trigonal GeBrAt [P3m1], neutral At_Br, pure-element reservoirs, 27-atom supercell
functional: rVV10
ΔEf: 0.84 eV

rhombohedral Eu2PI [R-3m], neutral V_Eu, pure-element reservoirs, 28-atom supercell
functional: DFT-PBEsol
ΔEf: 2.95 eV

tetragonal CrIr2Rh [I4/mmm], neutral Rh_Cr, pure-element reservoirs, 32-atom supercell
functional: DFT (r2SCAN)
ΔEf: 0.37 eV

tetragonal Ca2Ir4ZnGe3 [P-4m2], neutral Ge_Ir (site 2 of 3), pure-element reservoirs, 30-atom supercell
functional: DFT-PBEsol
ΔEf: 1.76 eV

cubic ordered Si0.5Sn0.375Ge0.125 [P-43m], neutral Si_Ge, pure-element reservoirs, 32-atom supercell
functional: DFT (r2SCAN)
ΔEf: 0.04 eV

covellite copper monosulfide, neutral V_Cu (3-fold site), 36-atom supercell, S-rich conditions
functional: WC
remark: doubtful: it includes the strain energy of another functional's geometry
ΔEf: 0.54 eV

rhombohedral Mn4GeS8 [R-3m], neutral V_S (3-fold site), pure-element reservoirs, 26-atom supercell
functional: PET-OMat-S (machine-learned potential)
ΔEf: 1.15 eV

In3Ga3AlSb7 [P1], neutral Al-on-In antisite (site 1 of 3), 28-atom cell, from the pure elements
functional: r2SCAN+SOC
remark: doubtful: it includes the strain energy of another functional's geometry
ΔEf: -0.04 eV

K2CuPbN6O12 [Fmmm], neutral Cu interstitial, 44-atom cell, from the pure elements
functional: DFT-PBEsol
remark: doubtful
ΔEf: 1.49 eV

ZrMoO4 [Cmmm], neutral Mo vacancy, 24-atom cell, from the pure elements
functional: DFT (LDA)
remark: doubtful: it includes the strain energy of another functional's geometry
ΔEf: 1.38 eV

orthorhombic In4Al2P3As3 [Pmm2], neutral As_In (site 3 of 4), pure-element reservoirs, 24-atom supercell
functional: DFT-PBEsol
ΔEf: 1.66 eV

Hf6CuGa2 [P-62m], neutral Ga vacancy, 27-atom cell, from the pure elements
functional: DFT (r2SCAN)
ΔEf: 3.39 eV

Zr4Au3In [P4/mmm], neutral Au vacancy (site 2 of 3), 32-atom cell, from the pure elements
functional: PET-MAD-S 1.6 (machine-learned potential)
ΔEf: 2.59 eV

RbAg3CdC6N6 [P312], neutral Li interstitial, 34-atom cell, from the pure elements
functional: DFT (r2SCAN)
ΔEf: -0.19 eV

monoclinic In3GaAl2P6 [Pm], neutral V_Al (site 2 of 2), pure-element reservoirs, 24-atom supercell
functional: hybrid DFT (HSE06)
remark: doubtful: it includes the strain energy of another functional's geometry
ΔEf: 5.73 eV

monoclinic ordered Cd2Ge0.5Si0.5O4 [P2/m], neutral Ge_i, pure-element reservoirs, 28-atom supercell
functional: DFT (r2SCAN)
remark: doubtful
ΔEf: 5.54 eV